Crystal; Case; Method; Result
two-atom system of uncharged Ne and Ru in free space; lowest electronic state found, unrestricted calculation; scalar-relativistic r²SCAN; expectation value of S² at a separation of 3 Å 6.00
two-atom system of uncharged Cd and La in free space; lowest electronic state found, unrestricted calculation; scalar-relativistic r²SCAN; "expectation value of S² at a separation of 0.8 Å 3.76; expectation value of S² at a separation of 0.9 Å 3.76; expectation value of S² at a separation of 1 Å 1.77; expectation value of S² at a separation of 1.1 Å 0.76; expectation value of S² at a separation of 1.2 Å 0.76; expectation value of S² at a separation of 1.3 Å 0.76"
two-atom system of uncharged Si and Cu in free space; lowest electronic state found, unrestricted calculation; scalar-relativistic r²SCAN; "expectation value of S² at a separation of 1.1 Å 3.76; expectation value of S² at a separation of 1.2 Å 3.76; expectation value of S² at a separation of 1.3 Å 3.76; expectation value of S² at a separation of 1.4 Å 3.76; expectation value of S² at a separation of 1.5 Å 0.76; expectation value of S² at a separation of 1.6 Å 0.76"
an isolated pair of neutral Fe and Ni atoms; lowest electronic state found, spin-unrestricted; scalar-relativistic r²SCAN; "expectation value of S² at a separation of 0.25 Å 2.01; expectation value of S² at a separation of 0.3 Å 2.48; expectation value of S² at a separation of 0.35 Å 2.01; expectation value of S² at a separation of 0.4 Å 2.02; expectation value of S² at a separation of 0.45 Å 2.01; expectation value of S² at a separation of 0.5 Å 2.66"